Simulation summary

When Sr2Pd3Bi4 in I4/mmm is calculated with r2SCAN+rVV10, the hyperbolic bandwidth is 0.00 eV and the average interband contribution to Im(ε) in the 800–2500 nm range is 35. When the Pd-In compound PdIn in C2/m is calculated with r2SCAN, the hyperbolic bandwidth is 0.00 eV and the average interband contribution to Im(ε) in the 800–2500 nm range is 33. We ran r2SCAN on the Mg-Rh-Ga compound MgRh2Ga3 in Cmmm and found that its hyperbolic bandwidth is 0.00 eV and its average interband contribution to Im(ε) in the 800–2500 nm range is 16. When Ca2Ni3CuSi4 (calcium nickel copper silicide) in P-4m2 is calculated with r2SCAN, the hyperbolic bandwidth is 0.00 eV and the average interband contribution to Im(ε) in the 800–2500 nm range is 34. We ran r2SCAN on the Mg-Ru-Au compound Mg8RuAu2 in Immm and found that its hyperbolic bandwidth is 0.00 eV and its average interband contribution to Im(ε) in the 800–2500 nm range is 38. We ran r2SCAN+rVV10 on Sr3LaY3Te8 (strontium lanthanum yttrium telluride) in R-3m and found that its hyperbolic bandwidth is 0.05 eV and its average interband contribution to Im(ε) in the 800–2500 nm range is 0.81. When the Mg-Ni-Pt compound Mg3NiPt2 in Cmmm is calculated with r2SCAN, the hyperbolic bandwidth is 0.00 eV and the average interband contribution to Im(ε) in the 800–2500 nm range is 24. We ran r2SCAN on the Pd-In-Sn compound Pd2InSn in Imma and found that its hyperbolic bandwidth is 0.00 eV and its average interband contribution to Im(ε) in the 800–2500 nm range is 39. When the Ni-Cu-Zn compound NiCu2Zn6 in P-3m1 is calculated with r2SCAN, the hyperbolic bandwidth is 0.00 eV and the average interband contribution to Im(ε) in the 800–2500 nm range is 33. When the Sr-La-In compound Sr2LaIn in P4mm is calculated with r2SCAN, the hyperbolic bandwidth is 0.00 eV and the average interband contribution to Im(ε) in the 800–2500 nm range is 31. When the Sr-Pd-In compound Sr4PdIn3 in Pmm2 is calculated with r2SCAN, the hyperbolic bandwidth is 0.00 eV and the average interband contribution to Im(ε) in the 800–2500 nm range is 24. When Zr2TiPd3 in Cmmm is calculated with r2SCAN, the hyperbolic bandwidth is 0.00 eV and the average interband contribution to Im(ε) in the 800–2500 nm range is 47.